DFT results

Ge1 Ir2 Zn1 (Fm3̄m, no. 225)
functional: r²SCAN
formation energy per atom: -0.21 eV/atom

LaZr7Si8 (Cm)
functional: PET-OMAD-S (machine-learned potential)
formation energy per atom: -0.91 eV/atom